DFT results

the gas-phase reaction HfCl3Br → HfCl3 + Br was studied in a collision-limit estimate on CCSD(T)//PBE0-D3(BJ) (remark: not checked against measurements), where its upper-limit estimate of log10(k∞ / s⁻¹) at T = 200 °C equals -31.5, its upper-limit estimate of log10(k∞ / s⁻¹) at T = 300 °C equals -23.2 and its upper-limit estimate of log10(k∞ / s⁻¹) at T = 400 °C equals -17.3.
Within r2SCAN on r2SCAN+rVV10 geometries, an O atom (bonded to O and Si of the surface) of adsorbed atomic O on α-cristobalite SiO2(101) slab with a surface F density of 4.9 atoms/nm² (adsorbate coverage of 0.61 per nm²) (remark: a bond of the surface opens; less sure, as electrons probably drifted into a level that the hole pulls down) is found to have a net Bader charge of the core-ionized oxygen atom, core-hole charge included of -0.44 e and an extra electrons in the adsorbate's Bader volumes with the core hole relative to the ground state (overestimate of charge transfer) of 0.64.
Within transition-state theory on ωB97M-V//PBE0-D3(BJ), the gas-phase reaction AlH2(hmds) → AlH + SiMe3(NHSiMe3) (hmds: bis(trimethylsilyl)amido) (remark: not checked against measurements) is found to have a decadic logarithm of k∞ in s⁻¹ at a temperature of 200 °C of -19.6, a decadic logarithm of k∞ in s⁻¹ at a temperature of 300 °C of -13.8 and a decadic logarithm of k∞ in s⁻¹ at a temperature of 400 °C of -9.7.
Within rev-vdW-DF2, H2O on clean TaC(100) (adsorbed as the whole molecule, 0.78 per square nanometre) (remark: the same calculation in r2SCAN+rVV10 missed its lab check) is found to have an adsorption energy, defined as E(adsorbate/surface) − E(surface) − E(free adsorbate) of -0.73 eV.
Within LDA, monoclinic (P21/c) Hf0.5Zr0.5O2 with C on 12.5% of the cation sites (stress-free, one quasi-random Hf14Zr14C4O64 cell) (remark: not checked against measurements) is found to have a mean electronic dielectric constant of 4.76.
Within HISS + transition-state theory with r2SCAN prefactors, an O vacancy in amorphous In-Ga-Zn oxide (In:Ga:Zn = 2:1:1) (171-atom sample no. 2) (remark: a learned potential made the glass; not checked against measurements; corrected for the glass's own relaxation) is found to have a log₁₀(D / cm² s⁻¹) in charge state +2 at 100 °C of -13.7, a log₁₀(D / cm² s⁻¹) in charge state +2 at 200 °C of -11.1, a log₁₀(D / cm² s⁻¹) in charge state +2 at 300 °C of -9.5 and a log₁₀(D / cm² s⁻¹) in charge state +2 at 400 °C of -8.5.
splitting of Al(CH2CHCH2)(C2H5)2* into Al(C2H5)2* + CH2CHCH2* on the mixed aluminum/cobalt-terminated CoAl(110) surface was studied in rev-vdW-DF2 (remark: the saddle has no imaginary mode on a rigid slab), where its d(Al–C) at the transition state for the bond being cleaved equals 3.82 Å, its net charge on the adsorbate at the saddle point (Bader partitioning) equals -0.27 e and its change in forward activation energy on including zero-point energy equals -0.04 eV.
Within transition-state theory on r2SCAN+rVV10, H2O adsorbed on a full inhibitor layer of methanethiol (bound by MeSH → CH3S* + ½ H2; 6.1 per nm²) on bare Cu(111) (1.48 nm² cell) (remark: this method missed its lab check on layers' densities and losses) is found to have an Arrhenius activation energy of molecular desorption at 250 °C of 0.20 eV, a log10 of the attempt frequency for molecular desorption in s⁻¹ at 250 °C of 14.0, a log10(k_des/s⁻¹) for molecular desorption at 150 °C of 11.6, a log10(k_des/s⁻¹) for molecular desorption at 250 °C of 12.1, a log10(k_des/s⁻¹) for molecular desorption at 350 °C of 12.4 and a log10(k_des/s⁻¹) for molecular desorption at 450 °C of 12.6.
Within CCSD(T)//ωB97X-D3(BJ), the gas-phase dissociative ionization e⁻ + SiMe2(CF3) → SiMe(CF3) + CH3⁺ + 2 e⁻ (remark: not checked against measurements) is found to have a reaction threshold energy from thermochemistry at 0 K of 12.47 eV.
An O atom (bonded to 1 In and 2 Ga; 3.53 Å from the defect) at an O vacancy (charge 0; the missing O was bonded to 1 In, 1 Ga and 1 Zn; nearest metals Ga at 1.4 Å, Zn at 1.6 Å, In at 2.4 Å, Ga at 3.1 Å and In at 3.4 Å) in a-InGaZnO (In:Ga:Zn = 1:3:2) was studied in r2SCAN (remark: not checked against measurements; a learned potential made the glass; with the core hole its sign may differ), where its initial-state oxygen 1s core-electron binding energy minus its mean value in the film without defects equals 0.11 eV and its O 1s BE shift (initial state only, same atom, defective minus pristine) equals 0.07 eV.
Within r2SCAN+rVV10, non-polar orthorhombic (Pbcn) Hf0.5Zr0.5O2 with Ti on 18.8% of the cation sites (stress-free, one quasi-random Hf13Zr13Ti6O64 cell) (remark: not checked against measurements) is found to have a theoretical band-gap energy (counting any defect levels) of 3.72 eV.
Within HSE06 on r2SCAN geometries, interstitially incorporated Ru in amorphous AlN (in charge state -1, EF = (E_VBM + E_CBM)/2, averaged over the most favourable site per cell) (remark: not checked against measurements; a learned potential made the glass) is found to have a solution energy referenced to the isolated Ru atom of -2.30 eV.
An O atom (bonded to 2 Si at 1.62 to 1.71 Å with an angle of 96°; 2.6 Å from the defect's centre; 3.8 Å into the amorphous SiO2 from the electrode's outer plane) at interstitial O (2.0 Å into the amorphous SiO2 from the electrode's outer plane) in a stack of amorphous SiO2 film with TiN(001) top and bottom electrodes and 1.7 × 10¹⁴ cm⁻² of extra oxygen was studied in PBEsol ΔSCF on r2SCAN geometries (remark: atoms' shifts narrowly missed their lab check; one small model of the interface; the oxide's binding energies are probably too high), where its O 1s BE (vs. EF, calibrated to one measured line) equals 531.33 eV.
Within r2SCAN, the 36 In atoms in non-crystalline In-Ga oxide of metal composition In:Ga = 1:1 (defect-free, melt-quenched sample 2) (remark: not checked against measurements; a learned potential made the glass) is found to have a standard deviation of the initial-state In 1s core-level shift across atoms of 0.31 eV, a minimum minus mean In 1s binding energy in the initial-state approximation of -0.60 eV and a maximum initial-state In 1s binding-energy shift relative to the mean over these atoms of 0.64 eV.
Within HSE06, a near-interface N dangling bond with mixed back bonds (two Si, one Ga) for Si3N4 on polar-oriented Al0.25Ga0.75N (1.4 Å into the amorphous Si3N4 from interface 1, the metal face, (0001), of Al0.25Ga0.75N against Si3N4, total charge +1, reaction: N-H + H on an anion → bare N + H2) (remark: one path at one site in one model; a lower spin state wasn't relaxed; not checked against measurements) is found to have a forward barrier height of 5.21 eV, a back-reaction barrier, Eb,rev of 0.22 eV and an energy change of the reaction (products minus reactants) of 4.99 eV.
Within ωB97M-V//ωB97X-D3(BJ), gas-phase negative ion formation via e⁻ + GaF2(NH2) → GaF(NH2)⁻ + F (remark: not checked against measurements) is found to have a reaction threshold energy from thermochemistry at 0 K of 3.27 eV.
an interstitial Cu atom in amorphous hydrogenated silicon nitride, a-SiN:H, containing 20 at.% H (q = 0 e, averaged over the simulation cells) was studied in r2SCAN (remark: the glass is a bond-switching model; the guest binds to a flaw of the glass in some cells), where its Bader charge of Cu in the initial state of the migration equals 0.44 e, its total magnetization at the starting point of the migration path equals 1 μ_B, its closest-atom distance from Cu at the starting site for migration equals 1.85 Å and its deformation energy of the glass, initial site of the hop equals 2.60 eV.
A surface O atom (bonded to H and 2 Al, and to Al of the adsorbate; donating 2 H bonds to O; level with the adsorbate-free surface's top heavy atom) beside intact adsorbed AlMe on hydroxyl-covered (0001) face of alpha-Al2O3 bearing 15.3 bridged OH groups per square nanometre (adsorbate coverage of 0.73 per nm²) was studied in r2SCAN+rVV10 (remark: at best metastable, as a reacted form is lower; a bond of the surface opens), where its internuclear distance of the oxygen-hydrogen bond equals 0.98 Å, its shortest O-Al bond distance equals 1.85 Å, its longest O–Al bond equals 2.03 Å, its O–Al bond length to the adsorbate equals 2.05 Å and its H···O length of the shortest donated hydrogen bond equals 2.02 Å.
gas-phase fragmentation of the WF5Cl⁻ anion to WF5⁻ and atomic chlorine was studied in ωB97M-V//ωB97X-D3(BJ) (remark: not checked against measurements), where its D(0 K) equals 4.33 eV.
Within CCSD(T)//ωB97X-D3(BJ), the gas-phase dissociation InHMe2 → InHMe + CH3 (remark: not checked against measurements) is found to have a BDE at 0 K of 2.73 eV.
Within r2SCAN+rVV10, a surface F atom (bonded to Al of the adsorbate; 1.8 Å above the adsorbate-free surface's top heavy atom) beside reacted AlMe2(OiPr) (split into C4H10AlFO (with F from the slab, on F) and CH3 (on Si)) on β-Si3N4(0001) with 6.0 F and 6.0 NH per nm² (adsorbate coverage of 0.67 per nm²) (remark: other products may be lower) is found to have a F–Al bond length to the adsorbate of 1.68 Å.
Within HSE06 (relaxed in HSE06), substitutional F at the O site in amorphous In2O3 (O site with O–In bonds of 2.09, 2.10 and 2.17 Å before defect formation, εF at the CBM, μ = ½E(F2) and ½E(O2)) (remark: a learned potential made the glass; not checked against measurements; one site in one model) is found to have a formation energy in charge state +1 of -1.66 eV and a formation energy in charge state -1 of 0.76 eV.
Within harmonic transition-state theory on r2SCAN+rVV10//rev-vdW-DF2, the bond-breaking step that turns adsorbed CH2OH into adsorbed HCHO plus hydrogen adatom on Co/Si-terminated CoSi(100) (remark: the same calculation in rev-vdW-DF2 missed its lab check on barriers; the slab's lower magnetic state isn't used) is found to have a log10 of the forward rate coefficient in s⁻¹ at 200 °C of 7.1, a log10 of the forward rate coefficient in s⁻¹ at 300 °C of 8.1, a log10 of the forward rate coefficient in s⁻¹ at 400 °C of 8.8 and a log₁₀(k_−1/s⁻¹), reverse step, per site with θ = 1 for each reacting adsorbate, T = 300 °C of 4.2.
Within ωB97M-V/SMD//B3LYP-D4 with no outer waters, the C2H7O7P2⁻ anion in water (singlet, closed by a hydrogen bond from an acidic OH to another of its oxygens, protonated at alcohol O and phosphoryl O ×3; ligand, in any protonation state: 1-hydroxyethane-1,1-diphosphonate) is found to have a highest occupied molecular orbital (HOMO) energy of -9.700 eV, a LUMO energy (may be a diffuse state) of 0.871 eV, a ΔE_solv (continuum model) of -254.8 kJ/mol and an electric dipole moment with respect to the center of mass of 6.24 D.
an isolated pair of neutral Na and Sn atoms (lowest electronic state found, relative to the separate atoms) was studied in scalar-relativistic MP2 (remark: not checked against measurements), where its pair potential V(r) at r = 0.25 Å equals 6110.3 eV, its pair potential V(r) at r = 0.3 Å equals 4036.4 eV, its pair potential V(r) at r = 0.35 Å equals 2817.6 eV, its pair potential V(r) at r = 0.4 Å equals 2014.8 eV, its pair potential V(r) at r = 0.45 Å equals 1453.4 eV and its pair potential V(r) at r = 0.5 Å equals 1066.2 eV.
Within harmonic transition-state theory on RPBE//rev-vdW-DF2, the surface reaction CH2CCHCCH2* → CH2CCHCCH* + H* on the Si-terminated PtSi(011) surface (axes b < a < c) is found to have a log10 of the forward rate coefficient in s⁻¹ at 200 °C of -2.1, a log10 of the forward rate coefficient in s⁻¹ at 300 °C of 0.4, a log10 of the forward rate coefficient in s⁻¹ at 400 °C of 2.1 and a log₁₀(k_−1/s⁻¹), reverse step, per site with θ = 1 for each reacting adsorbate, T = 300 °C of -3.7.
He bound to the Al vacancy in ruthenium aluminide (No. 221) (He coordinated by 7 Al and 7 Ru, one Ru displaced from its lattice site onto the Al sublattice) was studied in PBEsol on rescaled r2SCAN geometries (remark: not checked against measurements; the lone vacancy reconstructs, with one Ru atom moved from its own site to a site of Al), where its binding energy Eb between the vacancy and the He interstitial (zero-point vibrations omitted, positive if binding is favourable) equals 2.94 eV and its vacancy trap binding energy for the helium interstitial (attraction positive, r2SCAN ZPVE included) equals 2.95 eV.
Within TASK on r2SCAN+rVV10 geometries, 2H-WSe2:Nb (P63/mmc, [Nb] = 6.7×10²⁰ cm⁻³, 4.17% of W sites) (neutral dopants periodically arranged in the layered bulk, cell fixed to the undoped r2SCAN+rVV10 one, spin-orbit interaction omitted) (remark: not checked against measurements) is found to have a number of mobile holes per impurity atom of 1.
A Ni_Al center in w-aluminum nitride was studied in r2SCAN, where its distance between Ni and its nearest neighbor N in the -1 charge state equals 2.00 Å, its Δr(Ni) from the lattice site, q = -1 equals 0.05 Å, its distance between Ni and its nearest neighbor N in the -2 charge state equals 2.00 Å and its Δr(Ni) from the lattice site, q = -2 equals 0.30 Å.
Within PBE0-D3(BJ)//ωB97X-D3(BJ), the gas-phase DEA reaction HfHCl3 + e⁻ → HfCl3 + H⁻ (remark: not checked against measurements) is found to have a reaction threshold energy from thermochemistry at 0 K of 2.54 eV.
Within r2SCAN+rVV10 + harmonic transition-state theory on rescaled rev-vdW-DF2 geometries and vibrations, C penetration into Mo(110) (1.8 carbon atoms nm⁻², surface to subsurface (depth ≤ 2.15 Å), most stable site in each region) is found to have a base-10 logarithm of the rate constant in s⁻¹ at 200 °C of -6.4, a base-10 logarithm of the rate constant in s⁻¹ at 300 °C of -3.1 and a base-10 logarithm of the rate constant in s⁻¹ at 400 °C of -0.7.
Within ωB97M-V/SMD//B3LYP-D4, the third transition state in the aqueous cleavage of the Si-Si bond of Si(SiH3)F2-SiH3 (a cluster model of silicon) by HF (6 further explicit waters, etchant at 1 mol/L, associative path; at this point: 2 H transfers) is found to have an IAO atomic charge at the Si centre of 1.66 e and a q_IAO(leaving Si) of -0.23 e.